{"formula": "ordered WSe0.75Te1.25", "sg": "Pm, No. 6", "case": "ε_biax = +1.5% in the (001) plane, all other strains zero", "xc": "r²SCAN+D3(BJ)", "mean distance to the nearest neighbour [Å]": 2.663, "shortest distance from W to its first shell of neighbours [Å]": 2.534, "longest distance from W to its first shell of neighbours [Å]": 2.880}
{"formula": "ordered Cd0.5Zn0.5S", "sg": "P-4m2, No. 115", "case": "at a pressure of 1.5 GPa", "xc": "DFT-PBEsol", "mean electron mass [electron masses]": 0.14}
{"formula": "sodium cobalt germanide NaCo3Ge2", "sg": "P6/mmm, No. 191", "xc": "DFT-PBE", "volume [Å³ per atom]": 14.6}
{"formula": "manganese hafnium titanium oxide Mn2HfTiO6", "sg": "R3, No. 146", "case": "+0.5% (0001) biaxial strain", "xc": "DFT (LDA)", "volume [Å³ per atom]": 10.6}
{"formula": "calcium hydride chloride", "sg": "P4/nmm, No. 129", "case": "lattice parameters set to SrHCl values", "xc": "GW (G0W0 from LDA)", "calculated smallest direct gap [eV]": 5.841}
{"formula": "Ga6N5As", "sg": "Cm, No. 8", "xc": "DFT-r2SCAN", "energy of formation [eV per atom]": -0.40}
{"formula": "ordered Hf1.5Zr1.5C2", "sg": "P3m1, No. 156", "xc": "r²SCAN+rVV10", "remark": "doubtful: it includes the strain energy of another functional's geometry", "energy of formation [eV per atom]": -0.89}
{"formula": "YIn2GaN4", "sg": "I4/mmm", "xc": "PET-OMAD-S (machine-learned potential)", "volume [Å³ per atom]": 12.4}
{"formula": "Ir3PtGeSi3", "sg": "Pm, No. 6", "xc": "WC", "density of states within about 0.2 eV of the Fermi level [states/eV per atom]": 0.250}
{"formula": "tantalum niobium silicide Ta2NbSi6", "sg": "C222, No. 21", "xc": "DFT-PBEsol", "longest distance from Nb to its first shell of neighbours [Å]": 2.811}
{"formula": "bcc cobalt", "xc": "DFT (LDA)", "remark": "doubtful: the cell is unstable against strain in DFT", "elastic constant C11 [GPa]": 223.2, "elastic constant C12 [GPa]": 276.9, "elastic constant C44 [GPa]": 162.1}
{"formula": "Sr2MnCoO6", "sg": "Fm-3m", "xc": "PET-OMat-S (machine-learned potential)", "volume [Å³ per atom]": 11.7}
{"formula": "cobalt nickel tin sulfide Co2NiSn2S2", "sg": "C2/m, No. 12", "xc": "MACE-MPA-0 (machine-learned potential)", "energy of formation [eV per atom]": -0.36}
{"formula": "CuPt-ordered InSb0.5As0.5", "sg": "R3m, No. 160", "xc": "DFT-PBEsol", "volume [Å³ per atom]": 31.3}
{"formula": "AlB2N3", "sg": "Fmm2, No. 42", "case": "at a pressure of 2 GPa", "xc": "r²SCAN+rVV10", "remark": "without LO-TO splitting", "top optical phonon [cm⁻¹]": 1235}
{"formula": "hafnium titanium nitride HfTiN", "sg": "Pm, No. 6", "xc": "DFT-r2SCAN", "energy of formation [eV per atom]": -1.42}
{"formula": "Pd2AgAu", "sg": "Fm-3m", "xc": "EAM (force field)", "lowest optical phonon at the zone centre (negative if imaginary) [cm⁻¹]": 112.7}
{"formula": "Sn2VS5Se", "sg": "P3m1, No. 156", "case": "under uniaxial strain of -2.4% in the [1-100] direction, other dimensions fixed", "xc": "rev-vdW-DF2", "density of states within about 0.2 eV of the Fermi level [states/eV per atom]": 0.207, "spin polarisation near the Fermi level [%]": 89.20, "largest spin moment on one atom [μB]": 1.144, "energy relative to the unstrained cell [meV/atom]": 5.132, "uniaxial stress, positive in tension [GPa]": -3.131}
{"formula": "ordered Cd0.75Zn0.25S", "sg": "P3m1, No. 156", "xc": "PET-OMat-S (machine-learned potential)", "lowest optical phonon at the zone centre (negative if imaginary) [cm⁻¹]": 36.39}
{"formula": "H2InTiO4", "sg": "Pm", "xc": "MACE-MPA-0 (machine-learned potential)", "bulk modulus [GPa]": 112}
{"formula": "tungsten molybdenum nitride WMo2N3", "sg": "Cmc21, No. 36", "case": "at a pressure of 7.5 GPa", "xc": "WC", "calculated band gap [eV]": 0.00}
{"formula": "intermetallic Mo5Ni", "sg": "P-6m2, No. 187", "xc": "TPSS", "density of states within about 0.2 eV of the Fermi level [states/eV per atom]": 1.132}
{"formula": "potassium thallium aluminum fluoride KTlAl2F8", "sg": "Cmmm, No. 65", "xc": "HSE06@PBE", "calculated band gap [eV]": 6.34}
{"formula": "ordered Sn0.6Ge0.3Si0.1", "sg": "R3m, No. 160", "case": "+0.8% (0001) biaxial strain", "xc": "DFT-PBE", "density of states within about 0.2 eV of the Fermi level [states/eV per atom]": 0.149, "energy relative to the unstrained cell [meV/atom]": 0.969, "mean in-plane stress, positive in tension [GPa]": 0.704}
{"formula": "Al3PAs2", "sg": "I-4m2", "case": "+1.2% uniaxial strain along [001]", "xc": "DFT-PBE", "mean transverse strain [%]": -0.379}
{"formula": "Si5C3Ge2", "sg": "Imm2", "xc": "PET-MAD-S 1.6 (machine-learned potential)", "volume [Å³ per atom]": 14.6}
{"formula": "tungsten molybdenum nitride WMoN", "sg": "R3m, No. 160", "case": "at a pressure of 6 GPa", "xc": "AM05", "density of states within about 0.2 eV of the Fermi level [states/eV per atom]": 0.532, "mean Fermi velocity [10⁵ m/s]": 4.174}
{"formula": "L12 Ni3Ge", "xc": "DFT-PBEsol", "mean Fermi velocity [10⁵ m/s]": 1.633}
{"formula": "ZnMgGe2O6", "sg": "Pmc21, No. 26", "xc": "SevenNet-l3i5+D3(BJ) (machine-learned potential)", "shear modulus (Hill average) [GPa]": 103.4, "Young's modulus (Hill average) [GPa]": 265.3, "Poisson's ratio (Hill average)": 0.283, "longitudinal speed of sound in a polycrystal [km/s]": 7.659, "transverse speed of sound in a polycrystal [km/s]": 4.216, "elastic Debye temperature [K]": 661.9}
{"formula": "vanadium tungsten molybdenum sulfide VW2MoS8", "sg": "P3m1, No. 156", "xc": "PBE+D3(BJ)", "lattice constant a [Å]": 3.149, "lattice constant c [Å]": 23.93, "density [g/cm³]": 6.228, "mean distance to the nearest neighbour [Å]": 2.388, "shortest distance from S to its first shell of neighbours [Å]": 2.344, "longest distance from S to its first shell of neighbours [Å]": 2.406}
{"formula": "ordered CdS0.5Se0.5", "sg": "I212121, No. 24", "case": "-1% (001) biaxial strain", "xc": "HSE06@PBE", "remark": "doubtful: the k-mesh, or the interpolation on it, may be too coarse", "calculated band gap [eV]": 1.61}
{"formula": "yttrium gallium aluminum nitride YGaAl4N6", "sg": "P3m1, No. 156", "xc": "SevenNet-0 (machine-learned potential)", "elastic constant C11 [GPa]": 272.8, "elastic constant C12 [GPa]": 114.8, "elastic constant C13 [GPa]": 103.2, "elastic constant C33 [GPa]": 286.7, "elastic constant C44 [GPa]": -28.04}